Calculated properties

β-Ga$_{2}$O$_{3}$, Nb$_{\mathrm{Ga}}$ defect, octahedral Ga site, charge +2, no free-carrier scattering, 1e20 defects/cm³, averaged over directions by r2SCAN + T-matrix and Boltzmann transport (remark: this method missed its lab check on dopants that give free carriers; the defect's scattering is probably a little low) => phonon thermal conductivity at 300 K with defect-induced force-constant changes but no mass difference 15.5 W m⁻¹ K⁻¹
gaseous LuH2, name: lutetium dihydride by binary-encounter-Bethe (BEB) theory on Hartree-Fock orbitals with an ωB97M-V threshold (remark: not checked against measurements; Hartree-Fock's electronic state may differ from DFT's) => total electron-impact ionization cross section Q$_{ion}$(50 eV) 6.08 Å², total electron-impact ionization cross section Q$_{ion}$(70 eV) 6.05 Å², total electron-impact ionization cross section Q$_{ion}$(100 eV) 5.69 Å², total electron-impact ionization cross section Q$_{ion}$(200 eV) 4.49 Å², total electron-impact ionization cross section Q$_{ion}$(500 eV) 2.87 Å², total electron-impact ionization cross section Q$_{ion}$(1000 eV) 1.91 Å²
cubic CoSi$_{2}$ (No. 225), Mo$_{\mathrm{Si}}$ defect by GGA-PBEsol (remark: not checked against measurements) => formation energy relative to the most stable Mo site in the extreme Co-rich limit, where a native defect has zero formation energy 0.36 eV, formation energy relative to the most stable Mo site in the extreme Si-rich limit, where a native defect has zero formation energy 0.78 eV, formation energy relative to the most stable Mo site, at the midpoint of the chemical potential range 0.57 eV
Hf(NMe2)4 adsorbed on 4H-SiC(0001), with one OH on each top Si atom, coverage 1.02 per nm², reacted: HfC8H25N4 (with H from the surface, on O) by r2SCAN+rVV10 (remark: not checked against measurements; an idealized termination; other products may be lower) => energy of reactive adsorption from the gas phase, negative for exothermic adsorption -1.67 eV
ZnInGaO4 (R3m), Fe on Ga's site, ordered model, charge +1, 4 unpaired electrons, no free-carrier scattering, 1e20 defects/cm³, averaged over directions by PBEsol (partly with r2SCAN force constants) + T-matrix and Boltzmann transport (remark: the same calculation in r2SCAN missed its lab check on dopants that give free carriers; the defect's scattering is probably a little low; leaves out scattering by the defect's spin or reorientation; the change in the bonds probably reaches beyond the atoms calculated; the real, disordered material conducts heat much less well) => phonon thermal conductivity at 200 K 38.4 W m⁻¹ K⁻¹, phonon thermal conductivity at 400 K 15.7 W m⁻¹ K⁻¹, phonon thermal conductivity at 600 K 9.81 W m⁻¹ K⁻¹
α-cristobalite SiO2(101) with 2.4 OSiMe3 and 2.4 OH per nm², recoil ejection of CH3 from the surface, kick along the outward normal to the group CH3 as a whole, which has 1 C-Si bond to the surface and whose C lies 1.00 Å below the highest atom, 1.63 nm² cell at 0 K, one trajectory after a recoil of 5.055 eV by r2SCAN molecular dynamics => net potential-energy increase ΔE$_{p}$ after 6.68 fs 0.89 eV, net potential-energy increase ΔE$_{p}$ after 14.52 fs 2.09 eV, net potential-energy increase ΔE$_{p}$ after 24.44 fs 3.09 eV, net potential-energy increase ΔE$_{p}$ after 39.26 fs 3.80 eV, net potential-energy increase ΔE$_{p}$ after 58.76 fs 4.01 eV, net potential-energy increase ΔE$_{p}$ after 82.76 fs 4.19 eV
baddeleyite-type (P21/c) Hf$_{0.5}$Zr$_{0.5}$O$_{2}$ with 3.12% of O sites left empty and no charge compensation of the vacancies, clamped to the polar phase's (111) plane at 0% biaxial strain, in its own lowest orientation, one quasi-random Hf16Zr16O62 cell by r²SCAN (remark: not checked against measurements; the monoclinic phase is strongly distorted) => calculated band gap (counting any defect levels) 1.3 eV
freestanding (111)-oriented ZrO$_{2}$ thin film 2 cation layers thick, cut from the ferroelectric orthorhombic Pca2_1 phase, polar axis c, in-plane lattice relaxed, with areas as cut, bare, faces named by its polarization as cut by r2SCAN+rVV10 (remark: not checked against measurements; the film left that phase as it relaxed, and what it became depends on the search) => average Bader charge per cation in cation layer 1 from the P+ surface 2.67 e, average Bader charge per cation in cation layer 2 from the P+ surface 2.67 e
the reaction Ru(Me-amd)2(CO)2(g) + Si2H6(g) → Ru(s) + 2 SiH3N(C(CH3)(NCH3))(CH3)(g) + 2 CO(g), Me-amd: N,N'-dimethylacetamidinate by ωB97M(2) with measured sublimation enthalpies (remark: the same calculation in ωB97M-V missed its lab check) => reaction enthalpy at 298 K 0.14 eV
alpha-GeTe (R3m), B on Te's site, with the pure elements as reservoirs by rev-vdW-DF2 with HSE06 band edges (remark: not checked against measurements) => formation energy for E$_{F}$ in the middle of the band gap 2.13 eV, lowest-formation-energy charge state at midgap -3 e
an isolated pair of neutral Mg and Xe atoms, lowest electronic state found, relative to the separate atoms by scalar-relativistic PBE0 (remark: not checked against measurements) => interaction energy at a separation of 1.8 Å 9.467 eV, interaction energy at a separation of 2 Å 5.232 eV, interaction energy at a separation of 2.2 Å 2.999 eV, interaction energy at a separation of 2.4 Å 1.780 eV, interaction energy at a separation of 2.6 Å 1.082 eV, interaction energy at a separation of 2.8 Å 0.663 eV
Si(111), with one H on each top Si atom, etch step (*Si)3SiF + HF(g) → (*Si)2SiF2 + *SiH (HF breaking the Si-Si back bond), 1.15 nm² cell by r2SCAN+rVV10 (remark: not checked against measurements) => initial-state adsorption energy E$_{ads}$ (negative values indicate binding) -0.29 eV, reaction energy from the separated reactants to the product -0.65 eV
β-Ga2O3 (C2/m) with Ce on 8.33% of the Ga sites (3.2×10²¹ cm⁻³), periodic array of neutral dopants, site beside 6 O, at the undoped r2SCAN lattice, no spin-orbit coupling by HSE06 on r2SCAN geometries (remark: not checked against measurements; the valence band edge is ill-defined) => calculated mean energy of the majority-spin Ce f level in the gap (above the valence band edge) 3.63 eV, calculated bottom of the majority-spin Ce f level in the gap (above the valence band edge) 3.62 eV, calculated top of the majority-spin Ce f level in the gap (above the valence band edge) 3.64 eV, filling of the majority-spin Ce f level in the gap 100 %, share on Ce of the majority-spin Ce f level in the gap 98 %
decomposition of surface-bound CHCHCHCHCHO to surface-bound CHCHCHCCHO and hydrogen adatom on Cu(111) by rev-vdW-DF2 => C-H bond length in the transition state (breaking bond) 1.75 angstrom, modulus of the imaginary harmonic frequency of the transition structure on a rigid slab 700 cm-1, total net Bader charge of the adsorbed species in the TS geometry -0.98 e, E$_{ZPE}$(TS) − E$_{ZPE}$(IS) -0.16 eV
amorphous In-Ga-Zn oxide (In:Ga:Zn = 4:2:3), Zn atom (bonded to 4 O; to 5 O without the defect; 2.22 Å from the defect) at an O vacancy (charge 0; the missing O was bonded to 2 In and 2 Zn; nearest metals In at 1.7 Å, In at 2.2 Å, Zn at 2.2 Å, Zn at 2.6 Å and In at 3.4 Å) by LAK on r2SCAN geometries (remark: such values missed their lab check; a learned potential made the glass; the sign means little, as η is near 1) => ⁶⁷Zn quadrupolar coupling constant C_Q -11.3 MHz
pristine anatase TiO$_{2}$(101), etch step (*F)(*O)TiF3 → the surface without it + TiF4(g) (TiF4 leaving; once the site has reacted with 4 HF), 1.16 nm² cell by HSE06-D3(BJ)//r2SCAN+rVV10 (remark: not checked against measurements) => reaction energy including product desorption 1.57 eV
isolated Be⁰–I⁰ atom pair, lowest electronic state found, spin-unrestricted by scalar-relativistic r2SCAN => ⟨S²⟩ value at R = 1.6 Å 0.75, ⟨S²⟩ value at R = 1.8 Å 0.75, ⟨S²⟩ value at R = 2 Å 0.75
hydroxylated ($\bar{1}$11) face of monoclinic-phase HfO$_{2}$ bearing 2.3 terminal and 2.3 bridging OH groups per square nanometer, O atom (in C2H6HfO2; bonded to C and Hf) of the adsorbed product of the step O-H* + O-Hf(OMe)3* → (O)2Hf(OMe)2* + MeOH (earlier: Hf(OMe)4 monomer binds at O-H and loses OMe as MeOH), coverage 0.76 per nm² by r2SCAN ΔSCF on r2SCAN+rVV10 geometries (remark: its lab check passed, but had no case like this; the product may have lower forms) => E$_{B}$(O 1s) (adsorbate-free surface E$_{vac}$ = 0, calibrated to one experimental line) 536.67 eV, O 1s binding energy shift relative to the substrate peak 1.47 eV, ΔBE_initial(O 1s) vs. substrate peak 0.38 eV, final-state contribution to the O 1s core-level shift relative to the substrate peak 1.09 eV
orthorhombic Pca2_1 HfO$_{2}$ with La and Ce on 6.25% and 3.12% of the cation sites and compensating V_O on 1.56% of the O sites, stress-free, one quasi-random Hf29La2CeO63 cell, single domain, axis 1 the long one and 3 along the polarization as counted from fluorite by r2SCAN+rVV10 => clamped-ion piezoelectric constant e33 0.56 C m⁻², internal-strain contribution to the piezoelectric constant e33 -2.06 C m⁻², clamped-ion C33 433 GPa
MeOH adsorbed on bare AlN(10-10), coverage 1.08 per nm², reacted: split into CH3O (on Al) and H (on N), 1 O-H bond opened by ωB97M-V//r2SCAN+rVV10 (remark: not checked against measurements; other products may be lower) => energy of reactive adsorption from the gas phase, negative for exothermic adsorption -3.12 eV
gas-phase reaction Al(NiPr2)3 → AlH(NiPr2)2 + iPrN=CMe2 by PBE0-D3(BJ) (remark: not checked against measurements) => reaction enthalpy at 298 K 130.2 kJ mol⁻¹, entropy of reaction at 298 K and 1 bar 232 J/(mol K)
a-Si$_{3}$N$_{4}$ with coverages of 4.3 nm⁻² for F and 4.3 nm⁻² for NH, etch step (*N)2SiF2 + CF4(g) → (*N)SiF3 + *N(CF3) (CF4 breaking the Si-N back bond; once the site has reacted with 1 HF), at the Si that starts bonded to F at 1.58, F at 1.58, N at 1.72 and N at 1.74 Å, whose 1.72 Å bond breaks, 1.16 nm² cell by HSE06-D3(BJ)//r2SCAN+rVV10 (remark: not checked against measurements; one patch of a glass that a learned potential made; one site of one small amorphous model; the surface is metastable, as it has a lower form) => binding energy of the reactant to the surface (negative if bound) -0.24 eV
Ta(NtBu)(NEt2)3 adsorbed on bare Mo(110), coverage 0.65 per nm², intact by r2SCAN+rVV10 => min. d(Ta–Mo), adsorbate Ta to surface Mo 2.72 angstrom, min. d(C–Mo), adsorbate C to surface Mo 2.58 angstrom, min. d(N–Mo), adsorbate N to surface Mo 2.06 angstrom, min. d(H–Mo), adsorbate H to surface Mo 2.08 angstrom, maximum change in Ta–N bond length upon adsorption 0.350 angstrom, maximum change in C–N bond length upon adsorption 0.056 angstrom
a-Ga-Zn-O (cation ratio Ga:Zn = 1:2), O atom (bonded to 2 Ga and 2 Zn; 3.09 Å from the defect) at an O vacancy holding one H (charge +1; as H on metal; the missing O was bonded to 2 Ga and 1 Zn; nearest metals Ga at 1.8 Å, Zn at 1.9 Å, Zn at 2.5 Å, Ga at 3.2 Å and Zn at 3.6 Å) by r²SCAN (remark: not checked against measurements; a learned potential made the glass; includes a lasting rearrangement of the glass; without the cell's charged background, about 0.2 eV higher per unit of positive charge; with the core hole its sign may differ) => O 1s XPS binding energy shift (initial-state approximation) referenced to the mean of all O sites in the defect-free film 0.16 eV, O 1s binding energy shift in the initial-state approximation, relative to the same atom without the defect -0.10 eV